DFT results

| Crystal | System | Method | Remark | Result |
|---|---|---|---|---|
| surface-fluorinated α-Al2O3(0001), 15.3 F nm⁻² | ligand transfer F* + CCl4 → Cl* + CFCl3, which hands Cl to a top Al atom (originally bonded to 3 O and 3 F), 1.37 nm^2 surface supercell | transition-state theory on r²SCAN+rVV10 | this method missed its lab check on barriers; a lower path may exist; a surface atom is also pulled from its site; the products lie above the transition state | log10 of the rate per vacant site in s⁻¹ for barrier crossing from the gas phase, 1 Torr and 150 °C -27.5; log10 of the rate per vacant site in s⁻¹ for barrier crossing from the gas phase, 1 Torr and 250 °C -21.6; log10 of the rate per vacant site in s⁻¹ for barrier crossing from the gas phase, 1 Torr and 350 °C -17.6; log10 of the surface reaction rate constant in s⁻¹ at 150 °C, from the adsorbed state -19.8; log10 of the surface reaction rate constant in s⁻¹ at 250 °C, from the adsorbed state -13.4; log10 of the surface reaction rate constant in s⁻¹ at 350 °C, from the adsorbed state -9.1 |
| H-terminated Si(100)-(2×1), one H per dimer atom | etch step (*Si)2SiF2 + H2O(g) → (*Si)SiF2(OH) + *SiH (H2O breaking the Si-Si back bond; once the site has reacted with 1 HF), 1.18 nm^2 surface supercell | transition-state theory on r²SCAN+rVV10 | this method missed its lab check on barriers | log10 of the rate per vacant site in s⁻¹ for barrier crossing from the gas phase, 1 Torr and 25 °C -14.7; log10 of the rate per vacant site in s⁻¹ for barrier crossing from the gas phase, 1 Torr and 250 °C -7.6; log10 of the rate per vacant site in s⁻¹ for barrier crossing from the gas phase, 1 Torr and 600 °C -3.8; log10 of the surface reaction rate constant in s⁻¹ at 25 °C, from the adsorbed state -8.9; log10 of the surface reaction rate constant in s⁻¹ at 250 °C, from the adsorbed state -0.5 |
| SiO2(101) surface (α-cristobalite) bearing 4.9 OH/nm² as single silanols | reaction O-Hf(MeCp)2(OMe)* + H2O → O-Hf(MeCp)2(OH)* + MeOH (co-reactant's ligand exchange; following O-H* + Hf(MeCp)2Me(OMe) → O-Hf(MeCp)2(OMe)* + CH4; the grafted Hf is bonded to one O of the surface), periodic surface cell, 1.63 nm² | transition-state theory on RPBE//r²SCAN+rVV10 | r2SCAN+rVV10 missed its lab check on barriers; a higher saddle may lie on the way | log₁₀ of the rate of crossing the barrier from the gas, per free site, in s⁻¹, at p = 1 Torr and T = 100 °C -16.1; log₁₀ of the rate of crossing the barrier from the gas, per free site, in s⁻¹, at p = 1 Torr and T = 200 °C -12.4; log₁₀ of the rate of crossing the barrier from the gas, per free site, in s⁻¹, at p = 1 Torr and T = 300 °C -10.1; log₁₀ of the rate of crossing the barrier from the gas, per free site, in s⁻¹, at p = 1 Torr and T = 400 °C -8.4; log10 of the surface reaction rate constant in s⁻¹, starting from the adsorbed state, at 100 °C -9.1; log10 of the surface reaction rate constant in s⁻¹, starting from the adsorbed state, at 200 °C -4.7 |
| clean Ge(001)-(2×1) with its surface layer replaced by Si | reaction SiH2Cl2(g) → SiHCl2* + H* (dissociative adsorption) at the two atoms of one dimer (bare Si and bare Si), periodic surface cell, 2.56 nm² | transition-state theory on r²SCAN+rVV10 | this method missed its lab check on barriers | log₁₀ of the rate of crossing the barrier from the gas, per free site, in s⁻¹, at p = 1 Torr and T = 300 °C 2.9; log₁₀ of the rate of crossing the barrier from the gas, per free site, in s⁻¹, at p = 1 Torr and T = 400 °C 2.6; log₁₀ of the rate of crossing the barrier from the gas, per free site, in s⁻¹, at p = 1 Torr and T = 500 °C 2.5; log10 of the surface reaction rate constant in s⁻¹, starting from the adsorbed state, at 300 °C 10.7; log10 of the surface reaction rate constant in s⁻¹, starting from the adsorbed state, at 400 °C 10.9; log10 of the surface reaction rate constant in s⁻¹, starting from the adsorbed state, at 500 °C 11.1 |
| 2×2-reconstructed GaN(0001) surface with N adatoms and H coverage | reaction In(CH3)3(g) + H* → In(CH3)2* + CH4(g) (exchange with a surface group; the molecule's C atom bonds to the surface group's H atom, and the rest of the molecule stays on the surface) at a surface N adatom, periodic surface cell, 1.05 nm² | transition-state theory on HSE06-D3(BJ)//r²SCAN+rVV10 | not checked against measurements | log₁₀ of the rate of crossing the barrier from the gas, per free site, in s⁻¹, at p = 1 Torr and T = 700 °C -1.0; log₁₀ of the rate of crossing the barrier from the gas, per free site, in s⁻¹, at p = 1 Torr and T = 900 °C -0.6; log₁₀ of the rate of crossing the barrier from the gas, per free site, in s⁻¹, at p = 1 Torr and T = 1100 °C -0.3; log10 of the surface reaction rate constant in s⁻¹, starting from the adsorbed state, at 700 °C 5.1; log10 of the surface reaction rate constant in s⁻¹, starting from the adsorbed state, at 900 °C 6.3; log10 of the surface reaction rate constant in s⁻¹, starting from the adsorbed state, at 1100 °C 7.2 |
| clean Ge(001)-2×1 at an in-plane strain of +1.5% | reaction AsH3(g) → AsH2* + H* (dissociative adsorption) at the two atoms of one dimer (bare Ge and bare Ge), periodic surface cell, 2.64 nm² | transition-state theory on HSE06-D3(BJ)//r²SCAN+rVV10 | r2SCAN+rVV10 missed its lab check on barriers | log₁₀ of the rate of crossing the barrier from the gas, per free site, in s⁻¹, at p = 1 Torr and T = 300 °C 3.8; log₁₀ of the rate of crossing the barrier from the gas, per free site, in s⁻¹, at p = 1 Torr and T = 400 °C 3.6; log₁₀ of the rate of crossing the barrier from the gas, per free site, in s⁻¹, at p = 1 Torr and T = 500 °C 3.4; log10 of the surface reaction rate constant in s⁻¹, starting from the adsorbed state, at 300 °C 6.4; log10 of the surface reaction rate constant in s⁻¹, starting from the adsorbed state, at 400 °C 7.3; log10 of the surface reaction rate constant in s⁻¹, starting from the adsorbed state, at 500 °C 8.0 |
| surface-fluorinated monoclinic HfO2(-111) (F coverage: 18.3 atoms/nm²) | ligand transfer F* + HI → I* + HF, which hands I to a top Hf atom (originally bonded to 5 F and 3 O), 1.31 nm^2 surface supercell | transition-state theory on RPBE//r²SCAN+rVV10 | r2SCAN+rVV10 missed its lab check on barriers; a lower path may exist; the starting site has a lower form; the surface is metastable, as it has a lower form | log10 of the rate per vacant site in s⁻¹ for barrier crossing from the gas phase, 1 Torr and 150 °C -18.7; log10 of the rate per vacant site in s⁻¹ for barrier crossing from the gas phase, 1 Torr and 250 °C -14.6; log10 of the rate per vacant site in s⁻¹ for barrier crossing from the gas phase, 1 Torr and 350 °C -11.9 |
| 4H-SiC(0001) with a monolayer of H (one on each outermost Si atom) | etch step (*C)2SiF2 + HF(g) → (*C)SiF3 + *CH (HF breaking the Si-C back bond; once the site has reacted with 1 HF), supercell cross-section 0.98 nm² | transition-state theory on RPBE//r²SCAN+rVV10 | r2SCAN+rVV10 missed its lab check on barriers; on the hexagonally stacked one of this polytype's two terraces | base-10 logarithm of the reaction rate in s⁻¹ per unoccupied site, starting from the gaseous reactant at 1 Torr and 25 °C -36.8; base-10 logarithm of the reaction rate in s⁻¹ per unoccupied site, starting from the gaseous reactant at 1 Torr and 250 °C -19.9; base-10 logarithm of the reaction rate in s⁻¹ per unoccupied site, starting from the gaseous reactant at 1 Torr and 600 °C -10.9 |
| amorphous InGaZnO4 with 6.9 OH per nm² | reaction O-SnMe(NMe2)2* + H2O → O-SnMe(NMe2)(OH)* + HNMe2 (co-reactant's ligand exchange; following O-H* + SnMe(NMe2)3 → O-SnMe(NMe2)2* + HNMe2; the grafted Sn is bonded to two O of the surface), 1.16 nm² cell | transition-state theory on RPBE//r²SCAN+rVV10 | r2SCAN+rVV10 missed its lab check on barriers; a higher saddle may lie on the way; one patch of a glass that a learned potential made | log₁₀ of the rate of crossing the barrier from the gas, per free site, in s⁻¹, at p = 1 Torr and T = 200 °C 1.3; log₁₀ of the rate of crossing the barrier from the gas, per free site, in s⁻¹, at p = 1 Torr and T = 300 °C 1.3; log₁₀ of the rate of crossing the barrier from the gas, per free site, in s⁻¹, at p = 1 Torr and T = 400 °C 1.4; log10 of the surface reaction rate constant in s⁻¹, starting from the adsorbed state, at 100 °C 7.5; log10 of the surface reaction rate constant in s⁻¹, starting from the adsorbed state, at 200 °C 8.4; log10 of the surface reaction rate constant in s⁻¹, starting from the adsorbed state, at 300 °C 9.0 |
| otherwise hydrogen-covered InN(0001) surface | reaction H2(g) + CH3* → H* + CH4(g) (exchange with a surface group; the molecule's H atom bonds to the surface group's C atom, and the rest of the molecule stays on the surface) at a surface In atom, 75% H coverage of the top-layer atoms, H bonded to a neighbouring In, lateral cell area 1.30 nm² | transition-state theory on r²SCAN+rVV10 | not checked against measurements | log₁₀ of the rate of crossing the barrier from the gas, per free site, in s⁻¹, at p = 1 Torr and T = 400 °C -2.4; log₁₀ of the rate of crossing the barrier from the gas, per free site, in s⁻¹, at p = 1 Torr and T = 550 °C -1.4; log₁₀ of the rate of crossing the barrier from the gas, per free site, in s⁻¹, at p = 1 Torr and T = 700 °C -0.8 |
| bare monoclinic WO3(001) | etch step HCl(g) → Cl (on 1 W) + H (on 1 O) (HCl splitting its H-Cl bond, starting over W and O), 1.08 nm² cell | transition-state theory on RPBE//r²SCAN+rVV10 | not checked against measurements | log10 of the rate per vacant site in s⁻¹ for barrier crossing from the gas phase, 1 Torr and 600 °C 0.8 |
| bare GaAs(001)-β2(2×4) | reaction H2O(g) → OH* + H* (dissociative adsorption) at the two atoms of one dimer (bare As and bare As), top-layer dimer, 2.55 nm² cell | transition-state theory on rev-vdW-DF2//r²SCAN+rVV10 | r2SCAN+rVV10 missed its lab check on barriers | log₁₀ of the rate of crossing the barrier from the gas, per free site, in s⁻¹, at p = 1 Torr and T = 400 °C -10.9; log₁₀ of the rate of crossing the barrier from the gas, per free site, in s⁻¹, at p = 1 Torr and T = 550 °C -8.3; log₁₀ of the rate of crossing the barrier from the gas, per free site, in s⁻¹, at p = 1 Torr and T = 700 °C -6.4; log10 of the surface reaction rate constant in s⁻¹, starting from the adsorbed state, at 400 °C -5.0; log10 of the surface reaction rate constant in s⁻¹, starting from the adsorbed state, at 550 °C -1.7; log10 of the surface reaction rate constant in s⁻¹, starting from the adsorbed state, at 700 °C 0.7 |